Simulation summary

Formula; Symmetry; System; Functional; Remark; Result
InGaZnO4 in the amorphous state; -; "Zn atom (with a share of the trapped electrons; neighbours O at 2.01, 2.09, 2.30 and 2.31 Å; nearest metal Ga at 2.40 Å; 1.72 Å from the defect) at an O vacancy holding one H (charge -1; as H on metal; the missing O was bonded to 1 In, 1 Ga and 1 Zn; nearest metals Ga at 1.7 Å, Zn at 1.7 Å, In at 2.4 Å, Ga at 2.6 Å and In at 2.9 Å)"; r²SCAN; "not checked against measurements; a learned potential made the glass; it may ionize in a larger cell; metals trap two of the electrons, and in HSE06 such forms are almost never as stable as charge +1; without the cell's charged background, about 0.2 eV higher per unit of positive charge; with the core hole its sign may differ"; "initial-state contribution to the Zn 1s binding energy shift from the average over Zn atoms in the defect-free film 0.35 eV; Zn 1s binding energy shift in the initial-state approximation, relative to the same atom without the defect 0.23 eV"
monoclinic gallium oxide; -; C at the O position paired with Be at the Ga position, charge +1, on the O site with 3 Ga at 1.84 to 1.94 Å and the Ga site with 4 O at 1.84 to 1.87 Å, atom: O with 1 C at 1.28 Å and 1 Ga at 1.97 Å, 1.3 Å from the defect; PBEsol ΔSCF on r²SCAN geometries; such values missed their lab check; "O 1s binding energy shift with respect to the corresponding site in the pristine bulk 2.12 eV; O 1s core-level binding energy shift relative to the average over O sites in the perfect crystal 1.90 eV"
orthorhombic titanium disilicide (TiSi2); No. 70; Ir diffusion by exchange with a vacancy, substituting for Ti, as a complex with a vacant Ti site, axes ordered a < b < c; optB86b-vdW on r²SCAN geometries; "not checked against measurements; an upper bound; activation energies built on it missed their lab check"; "Em along [1-10] 3.93 eV; upper bound on the 3D migration barrier 4.21 eV; energy of the highest solute–vacancy exchange transition state above the lowest-energy solute–vacancy pair 3.89 eV"
stibnite antimony trisulfide; -; Bi at the S position, substitutional on Wyckoff site 4c, surrounded by 3 antimony atoms at a mean 2.75 Å, atoms taken from and returned to the pure elements; r²SCAN+rVV10 with HSE06 band edges; "a lower state may be missing; not checked against measurements"; "energy of defect formation with the Fermi level at the gap centre 1.50 eV; thermodynamically stable charge state at EF = E_VBM + Eg/2 1 e"
low-cristobalite SiO2(101) (single-silanol coverage: 4.9 nm⁻²); -; band of the symmetric Mo-Cl stretch of Cl bonded to Mo (one mode per cell) at the reacting site before the step O-MoCl4* + H2S → O-MoCl3(SH)* + HCl (earlier: MoCl5 binds at O-H and loses Cl as HCl), A_cell = 1.6 nm²; rev-vdW-DF2; such values missed their lab check in r2SCAN+rVV10; wave number (harmonic) 392 cm⁻¹
amorphous In-Ga oxide (In:Ga = 3:1); -; "O atom (bonded to 2 In and 1 Ga; 3.75 Å from the defect) at interstitial H (charge -1; as a hydroxyl; nearest metals In at 2.5 Å, In at 2.6 Å, In at 2.8 Å, In at 3.0 Å and In at 3.3 Å)"; r²SCAN; "not checked against measurements; a learned potential made the glass; it may ionize in a larger cell; metals trap two of the electrons, and in HSE06 such forms are almost never as stable as charge +1; without the cell's charged background, about 0.2 eV higher per unit of positive charge; with the core hole its sign may differ"; "initial-state contribution to the O 1s binding energy shift from the average over O atoms in the defect-free film 0.02 eV; O 1s binding energy shift in the initial-state approximation, relative to the same atom without the defect -0.02 eV"
amorphous Hf2Si2O5N2; -; reaction Si-N + H2 → Si-H + H-N of one molecule with one Si-N bond, at one 1.71 Å bond picked for a low transition state, with the attacked Si bonded to 2 O and 2 N, and the leaving N to 1 Si and 3 Hf at angles of 84°, 123° and 134° to the bond, with the molecule beside it, before it reacts; r²SCAN+rVV10; a learned potential made the glass; "net charge on the attacked Si by Bader partitioning 3.16 e; QTAIM charge of the leaving N atom -1.93 e; net Bader charge on the reacting molecule's attacking H 0.02 e; Bader charge on the transferred H atom -0.05 e"
reaction SiH2I2* → SiH2I* + I* on Si-terminated MnP-type RhSi(011) (axes b < a < c) precovered with 4.4 PF3 per nm²; -; lateral cell area: 1.58 nm²; optB88-vdW//rev-vdW-DF2; the same calculation in rev-vdW-DF2 missed its lab check on clean surfaces' barriers; "activation energy (Ea) relative to the adsorbed reactant state 1.26 eV; reverse Ea relative to isolated adsorbed products 1.45 eV; saddle-point energy with respect to the gaseous reactant 0.73 eV"
amorphous In-Zn oxide (In:Zn = 5:1); -; O atom (bonded to 4 In at 2.10 to 2.40 Å), defect-free, quenched sample 3; HSE06 on r²SCAN geometries; "such values missed their lab check; a learned potential made the glass"; ¹⁷O C_Q -2.47 MHz
an adlayer of CH3O on Al/Cu-terminated η2-CuAl(001) (axes b < c < a); -; 1.23 nm² cell; r²SCAN+rVV10//rev-vdW-DF2; "not checked against measurements; the surface itself rearranges"; "average formation energy ΔE_form per adsorbed species at 4.1 adsorbates/nm², with gaseous CH4, H2O and H2 as references -0.28 eV; average formation energy ΔE_form per adsorbed species at 5.7 adsorbates/nm², with gaseous CH4, H2O and H2 as references -0.25 eV"
wurtzite aluminum nitride; -; Zn at the Al position paired with Li at the Al position, charge -1, spin 1, about Cs symmetry, nucleus: N with 3 Al at 1.90 to 1.91 Å and 1 Li at 2.23 Å, with the most spin; HSE; -; "¹⁴N Fermi contact hyperfine constant 10.2 MHz; axial part b of the ¹⁴N hyperfine interaction (A∥ = a_iso + 2b) 17.8 MHz; ¹⁴N quadrupole coupling constant e²qQ/h 5.67 MHz; asymmetry parameter η 0.01; integrated spin magnetization in the atom's Voronoi volume 0.765 electrons; s-projected spin magnetization within the atom's PAW sphere 0.017 electrons"
interstitial-type O defect near the boundary of non-crystalline ZrO2 on non-crystalline Al2O3; -; 4.3 Å past interface 1 into the amorphous ZrO2, for q = +2 bound to 1 O + 2 Zr, for q = -2 bound to 3 Zr; TASK; "one site in one model; its depth differs with its charge; the same calculation in HSE06 missed its lab check"; "U_eff = E(q+1) + E(q−1) − 2E(q) at q = 0 1.57 eV; U_eff = E(q+1) + E(q−1) − 2E(q) at q = -1 -1.09 eV"
p(2×2) asymmetric-dimer reconstruction of clean Si(100); -; N atom (bonded to 2 C and Ta) of intact adsorbed Ta(NtBu)(NEt2)3, 0.42 nm⁻² coverage; PBEsol ΔSCF on r²SCAN+rVV10 geometries; "not checked against measurements; at best metastable, as a reacted form is lower"; N 1s core-level shift relative to N bonded to 2 C and Ta in gas-phase Ta(NtBu)(NEt2)3 0.50 eV
surface reaction Hf(NH3)F_ads → Hf(NH3)_ads + F_ads on HfN(100), Hf/N termination; -; -; rev-vdW-DF2; this method missed its lab check; activation energy (Ea) relative to the adsorbed reactant state 1.08 eV
Pca2₁ Hf0.5Zr0.5O2 with Sc on 6.25% and W on 3.12% of the cation sites; -; all stresses relaxed to zero, one SQS model Zr15Hf14Sc2WO64, homogeneous (not domain-wall) switching with polar and spacer layers swapped; GGA-PBEsol; "not checked against measurements; another path to the same state is lower"; barrier height for polarization switching 86.1 meV per formula unit
Ni solute at the fcc Rh Σ3 (112)[1-10] STGB; -; on Rh sites, solute coverage 1.41 atoms/nm²; GGA-PBEsol; the functionals differ on the solute's moment; m_Ni, magnetic moment of the Ni solute 0.00 μ_B
an extra Sc atom in porous organosilicate glass (SiCOH) with two methyl groups to three Si; -; charge +1, mean over cells; r²SCAN; "not checked against measurements; the glass is a bond-switching model; a lower path may be missing; a saddle is unconfirmed"; diffusion barrier for 10 Å of travel starting at the global-minimum site 3.07 eV
clean (110) surface of InP; -; etch step CH3F(g) → CH3 (on 1 P) + F (on 1 In) (CH3F breaking its C-F bond), A = 1.47 nm² per surface cell; ωB97M-V//r²SCAN+rVV10; not checked against measurements; "energy barrier from the adsorbed state 0.89 eV; ΔETS (relative to the separated reactants) 0.38 eV; transition-state energy relative to the final state, ETS − EFS 1.96 eV"
RuAl thermal ALD with alternating RuH2(PF3)4 and Al(CH3)3 pulses, RuH2(PF3)4 first, on Al-terminated RuAl(100); -; doses: 10 Pa for 2 s then 100 Pa for 10 s, with 5 s purges; a mean-field microkinetic model on rev-vdW-DF2 (worse than guessing on published processes); "this model missed its lab check; growth from the precursor alone may be false; the cycles deposit an excess of the co-reactant's metal, with solid AlP favoured; the co-reactant alone keeps depositing its own metal; the precursor alone deposits more if its residues can form a compound"; "net Al loading per cycle at T = 400 °C 3.6 atoms/nm²; net Ru loading per cycle at T = 400 °C 0.018 atoms/nm²"
polar o-HfO2 with 6.25% of the cations replaced by Sr and 3.12% of the O sites left vacant as compensation; -; (001) film with εxx = εyy = 0% in the film plane, one Hf30Sr2O62 SQS supercell, homogeneous reversal, former spacer layers carrying the polarization afterwards and former polar layers acting as spacers; r²SCAN+rVV10; not checked against measurements; "barrier height for polarization switching 75.9 meV per formula unit; energy offset of the reversed-polarization state from the starting state, without dopant migration 56.4 meV per formula unit; Psp (half the switching charge along c) 46.3 μC/cm2"
a single Pt adatom on Cu(110); -; -; RPBE; the same calculation in r2SCAN+rVV10 missed its lab check on metal adatoms; E_ads (vs. isolated atom, negative = bound) -4.734 eV
rutile GeO2; P42/mnm; Os on Ge's site, charge +1, spin 3/2, about D2h symmetry, nucleus: Os with 6 O at 1.93 to 1.94 Å, part of the defect and with the most spin; HSE; the ground state is unsure; "integrated spin magnetization in the atom's Voronoi volume 2.064 electrons; s-projected spin magnetization within the atom's PAW sphere 0.121 electrons; p-projected spin magnetization within the atom's PAW sphere 0.016 electrons; atomic d spin population ρd (PAW sphere) 2.099 electrons; f-orbital spin population in the atom's PAW sphere -0.023 electrons"
α-gallium nitride; -; Mg at the Ga position paired with Be at the Ga position, charge -1, spin 1/2, about C1 symmetry, nucleus: N with 1 Be at 1.83 Å, 2 Ga at 1.96 to 1.97 Å and 1 Mg at 2.21 Å, with the most spin; r²SCAN on HSE06 geometries; -; "¹⁴N quadrupole coupling constant e²qQ/h 3.12 MHz; integrated spin magnetization in the atom's Voronoi volume 0.560 electrons"
hydroxylated monoclinic HfO2(001), with 7.6 bridging OH per nm²; -; band of the O-H stretch of hydrogen-bonded OH bonded to two Hf (4 modes per cell), 1.1 nm² cell; GGA-PBEsol; "not checked against measurements; rough, from few k-points"; IR intensity per cell summed over both in-plane directions 5300 km/mol
hydroxylated (0001) surface of wurtzite ZnO with 5.6 bridging OH groups per nm²; -; "surface O atom (bonded to H and Zn, and to Sn of the adsorbate; donating an H bond to O; 0.6 Å above the adsorbate-free surface's top heavy atom) beside the adsorbed product of the step O-H* + Sn(tBu)(NMe2)3 → O-Sn(tBu)(NMe2)2* + HNMe2, 0.92 nm⁻² coverage"; HSE06 ΔSCF on r²SCAN+rVV10 geometries; "its lab check passed, but had no case like this; the slab has an unscreened polarization field; the slab's own field lowers the top's lines by roughly 0.2 eV against the substrate's; the product may have lower forms"; "O 1s binding energy (referenced to the vacuum level of the adsorbate-free surface, calibrated to one measured line) 534.29 eV; O 1s relative binding energy (substrate line set to zero) 1.17 eV"
non-crystalline Ga-Zn oxide of metal composition Ga:Zn = 1:2; -; "Zn atom (bonded to 4 O; to 5 O without the defect; 2.87 Å from the defect) at interstitial H (charge -1; as H on metal; nearest metals Zn at 1.6 Å, Zn at 1.7 Å, Zn at 2.9 Å, Zn at 3.1 Å and Ga at 3.2 Å)"; r²SCAN; "not checked against measurements; a learned potential made the glass; usually not the lowest form at this charge; without the cell's charged background, about 0.2 eV higher per unit of positive charge; with the core hole its sign may differ"; "initial-state contribution to the Zn 1s binding energy shift from the average over Zn atoms in the defect-free film -0.49 eV; Zn 1s binding energy shift in the initial-state approximation, relative to the same atom without the defect -0.25 eV"
ferroelectric lithium tantalate; No. 161; Fe at the Li position, growth conditions chosen to minimise the dopant's formation energy, chemical potentials of 0 eV (Fe) and -2.4 eV (Li) referenced to the elements; r²SCAN with HSE06 band edges; not checked against measurements; "defect formation energy ΔHD,q (q = +4, EF = EV) -9.39 eV; defect formation energy ΔHD,q (q = +3, EF = EV) -7.95 eV; defect formation energy ΔHD,q (q = +2, EF = EV) -6.66 eV; defect formation energy ΔHD,q (q = +1, EF = EV) -3.35 eV; defect formation energy ΔHD,q (q = 0, EF = EV) 1.26 eV; defect formation energy ΔHD,q (q = -1, EF = EV) 6.31 eV"
formation of [Ga(C7H6N2)(OH)(H2O)4]²⁺ from [Ga(H2O)6]³⁺ and C7H5N2⁻ in aqueous solution with release of H2O; -; ligand, in any protonation state: benzimidazole; PBE0-D3(BJ)/SMD//B3LYP-D4 with no outer waters; "the same calculation in ωB97M-V/SMD missed its lab check; the method's mean absolute error on like measurements is 10.0 log units"; log10 of the stability constant at 25 °C 24.4
a-In–Ga–Zn–O with cation ratio In:Ga:Zn = 5:1:6; -; "In atom (bonded to 5 O; 3.90 Å from the defect) at an O vacancy holding two H (charge 0; as one H on metal and a hydroxyl; the missing O was bonded to 2 In and 1 Ga; nearest metals Ga at 1.9 Å, In at 2.3 Å, In at 2.5 Å, Zn at 3.2 Å and Zn at 3.8 Å)"; r²SCAN; "not checked against measurements; a learned potential made the glass; it may ionize in a larger cell; with the core hole its sign may differ"; "initial-state contribution to the In 1s binding energy shift from the average over In atoms in the defect-free film 0.26 eV; In 1s binding energy shift in the initial-state approximation, relative to the same atom without the defect -0.04 eV"
a-In–Ga–Zn–O with cation ratio In:Ga:Zn = 1:1:2; -; "O atom (bonded to 1 In, 1 Ga and 1 Zn; to 1 In, 1 Ga and 2 Zn without the defect; 3.33 Å from the defect) at interstitial H (charge -1; as H on metal; nearest metals Zn at 1.6 Å, Ga at 1.8 Å, Zn at 2.9 Å, Ga at 3.0 Å and Ga at 3.3 Å)"; r²SCAN; "such values missed their lab check; a learned potential made the glass; usually not the lowest form at this charge; includes a lasting rearrangement of the glass"; "¹⁷O C_Q 4.50 MHz; electric field gradient asymmetry parameter 0.03"
reaction IrCl(CO)3* → Ir(CO)3* + Cl* on Al/Ir-terminated IrAl(110) precovered with 5.9 Cl per nm²; -; lateral cell area: 1.02 nm²; r²SCAN+rVV10//rev-vdW-DF2; "the same calculation in rev-vdW-DF2 missed its lab check on clean surfaces' barriers; the layer rearranges into a higher form than its reference, and a lower one may exist; an adsorbed state may be short-lived; the barrier may be far too high, as the top wasn't joined to the reactant; no saddle, as the path falls straight to the products"; activation energy along the proposed path, from the adsorbed reactant 0.54 eV
trigonal Ni2Al3; No. 164; migration of the Al vacancy, self-diffusion, μ limits set by elemental reference phases or by vacancy formation energy reaching zero, no competing compounds included; r²SCAN; "this method missed its lab check; diffusion in real samples may be far faster"; "Ea for diffusion, equilibrium cv, Ni-rich 2.88 eV; Ea for diffusion, equilibrium cv, Al-rich 3.94 eV"